Simulation summary

r2SCAN gives Co4AuAl5 in P4/mmm, No. 123 a modulus of elasticity in shear of 92.7 GPa, an E-modulus of 235 GPa, a Poisson's ratio of 0.27, a theoretical density of 7.64 g cm⁻³, an inverse volume compressibility of 170 GPa and a universal anisotropy of 0.29.
r2SCAN+rVV10 gives Sr12P5N2 in C2/m a modulus of elasticity in shear of 18.2 GPa, an E-modulus of 47.2 GPa, a Poisson's ratio of 0.30, a theoretical density of 3.46 g cm⁻³, an inverse volume compressibility of 39.2 GPa and a universal anisotropy of 0.73.
r2SCAN+rVV10 gives C5H6CoO4 in P2/c, No. 13 a modulus of elasticity in shear of 9.2 GPa, an E-modulus of 23.8 GPa, a Poisson's ratio of 0.29, a theoretical density of 2.15 g cm⁻³, an inverse volume compressibility of 16.4 GPa and a universal anisotropy of 2.7.
r2SCAN gives Ca3Co(CN)3 in P63/m, No. 176 a modulus of elasticity in shear of 25.6 GPa, an E-modulus of 69.2 GPa, a Poisson's ratio of 0.35, a theoretical density of 2.81 g cm⁻³, an inverse volume compressibility of 76.0 GPa and a universal anisotropy of 1.4.